Simulation summary

the gas-phase reaction Y(iBu)3 → Y(iBu)2 + iBu was studied in ωB97M(2)//PBE0-D3(BJ) (remark: not checked against measurements), where its bond dissociation enthalpy at 298 K equals 291.9 kJ/mol.
Within ωB97M(2)//PBE0-D3(BJ), the gas-phase reaction SiH2(AsH3) → SiH2 + AsH3 (remark: not checked against measurements; a species has a lower, rearranged form) is found to have a bond dissociation enthalpy at 298 K of 77.4 kJ/mol.
the gas-phase reaction ZrCl3(OEt) → ZrCl2(OEt) + Cl was studied in ωB97M-V//PBE0-D3(BJ) (remark: not checked against measurements), where its bond dissociation enthalpy at 298 K equals 485.5 kJ/mol, its Gibbs free energy change of the reaction at 298 K and 1 bar equals 441 kJ/mol, its Gibbs free energy change of the reaction at 500 K and 1 bar equals 410 kJ/mol and its Gibbs free energy change of the reaction at 700 K and 1 bar equals 380 kJ/mol.
Within r²SCAN-D4//PBE0-D3(BJ), the gas-phase reaction Ca(MeCp)2 → Ca(MeCp) + MeCp (remark: not checked against measurements) is found to have a bond dissociation enthalpy at 298 K of 365.2 kJ/mol.
Within PBE0-D3(BJ), the gas-phase reaction Rh(acac)(C4H6) → Rh(acac) + butadiene (C4H6: butadiene, acac: acetylacetonato) (remark: not checked against measurements; a ground state's spin is unsure) is found to have a bond dissociation enthalpy at 298 K of 304.7 kJ/mol and a ΔS of reaction at T = 298 K and p = 1 bar of 195 J/(mol K).
Within ωB97M(2)//PBE0-D3(BJ), the gas-phase reaction SeH(SH) → SeH + SH (remark: not checked against measurements) is found to have a bond dissociation enthalpy at 298 K of 235.9 kJ/mol.
Within PBE0-D3(BJ), the gas-phase reaction Co(CO)2(NO)(PH3) → Co(CO)(NO)(PH3) + CO (remark: this method missed its lab check; the functionals disagree widely) is found to have a bond dissociation enthalpy at 298 K of 148.3 kJ/mol and a ΔS of reaction at T = 298 K and p = 1 bar of 164 J/(mol K).
Within CCSD(T)//PBE0-D3(BJ), the gas-phase reaction Rh(CO)3(NO) → Rh(CO)3 + NO (remark: not checked against measurements) is found to have a bond dissociation enthalpy at 298 K of 164.1 kJ/mol.
the gas-phase reaction Hf(OSiMe3)4 → Hf(OSiMe3)3 + OSiMe3 was studied in PBE0-D3(BJ) (remark: not checked against measurements), where its bond dissociation enthalpy at 298 K equals 567.2 kJ/mol and its ΔS of reaction at T = 298 K and p = 1 bar equals 216 J/(mol K).
Within CCSD(T)//PBE0-D3(BJ), the gas-phase reaction Rh(iPr-amd)(CO)2 → Rh(CO)2 + iPr-amd (iPr-amd: N,N'-diisopropylacetamidinato) (remark: not checked against measurements) is found to have a bond dissociation enthalpy at 298 K of 412.5 kJ/mol.
Within ωB97M-V//PBE0-D3(BJ), the gas-phase reaction Sn(OH) → Sn + OH (remark: not checked against measurements; spin-orbit coupling is treated only roughly) is found to have a bond dissociation enthalpy at 298 K of 344.8 kJ/mol, a Gibbs free energy change of the reaction at 298 K and 1 bar of 317 kJ/mol, a Gibbs free energy change of the reaction at 500 K and 1 bar of 298 kJ/mol and a Gibbs free energy change of the reaction at 700 K and 1 bar of 279 kJ/mol.
Within ωB97M(2)//PBE0-D3(BJ), the gas-phase reaction Sn(iPr)(NMe2)3 → Sn(NMe2)3 + iPr is found to have a bond dissociation enthalpy at 298 K of 240.6 kJ/mol.
Within CCSD(T)//PBE0-D3(BJ), the gas-phase reaction P(NH2)3 → P(NH2)2 + NH2 (remark: not checked against measurements) is found to have a bond dissociation enthalpy at 298 K of 343.4 kJ/mol.
Within CCSD(T)//PBE0-D3(BJ), the gas-phase reaction AlBr3(OH2) → AlBr3 + H2O is found to have a bond dissociation enthalpy at 298 K of 104.4 kJ/mol.
Within r²SCAN-D4//PBE0-D3(BJ), the gas-phase reaction Cu(nacnac)(PEt3) → Cu(nacnac) + PEt3 (nacnac: N,N'-dimethyl-2,4-pentanediiminato) (remark: this method missed its lab check) is found to have a bond dissociation enthalpy at 298 K of 169.1 kJ/mol.
the gas-phase reaction In(NMe2)3 → In(NMe2)2 + NMe2 was studied in PBE0-D3(BJ) (remark: not checked against measurements), where its bond dissociation enthalpy at 298 K equals 206.3 kJ/mol and its ΔS of reaction at T = 298 K and p = 1 bar equals 190 J/(mol K).
Within ωB97M(2)//PBE0-D3(BJ), the gas-phase reaction YMe3 → YMe2 + Me (remark: not checked against measurements) is found to have a bond dissociation enthalpy at 298 K of 268.6 kJ/mol.
the gas-phase reaction Ag(hfac)(NH3) → Ag(hfac) + NH3 (hfac: hexafluoroacetylacetonato) was studied in PBE0-D3(BJ) (remark: not checked against measurements), where its bond dissociation enthalpy at 298 K equals 106.3 kJ/mol and its ΔS of reaction at T = 298 K and p = 1 bar equals 124 J/(mol K).
Within ωB97M(2)//PBE0-D3(BJ), the gas-phase reaction GaH2(NiPr2) → GaH2 + NiPr2 (remark: not checked against measurements) is found to have a bond dissociation enthalpy at 298 K of 341.0 kJ/mol.
Within ωB97M-V//PBE0-D3(BJ), the gas-phase reaction TiMeCl3 → TiCl3 + Me is found to have a bond dissociation enthalpy at 298 K of 207.8 kJ/mol, a Gibbs free energy change of the reaction at 298 K and 1 bar of 162 kJ/mol, a Gibbs free energy change of the reaction at 500 K and 1 bar of 131 kJ/mol and a Gibbs free energy change of the reaction at 700 K and 1 bar of 101 kJ/mol.
the gas-phase reaction Cr(hfac)3 → Cr(hfac)2 + hfac (hfac: hexafluoroacetylacetonato) was studied in PBE0-D3(BJ) (remark: not checked against measurements), where its bond dissociation enthalpy at 298 K equals 323.1 kJ/mol and its ΔS of reaction at T = 298 K and p = 1 bar equals 239 J/(mol K).
Within CCSD(T)//PBE0-D3(BJ), the gas-phase reaction Si(NHEt)(NMe2)3 → Si(NMe2)3 + NHEt (remark: not checked against measurements) is found to have a bond dissociation enthalpy at 298 K of 441.0 kJ/mol.
Within r²SCAN-D4//PBE0-D3(BJ), the gas-phase reaction RhCl(cod) → RhCl + cod (cod: 1,5-cyclooctadiene) (remark: not checked against measurements; spin-orbit coupling is treated only roughly) is found to have a bond dissociation enthalpy at 298 K of 371.0 kJ/mol.
the gas-phase reaction RhI2 → RhI + I was studied in r²SCAN-D4//PBE0-D3(BJ) (remark: not checked against measurements; a ground state's spin is unsure; spin-orbit coupling is treated only roughly; the program warned about an electronic state), where its bond dissociation enthalpy at 298 K equals 226.0 kJ/mol.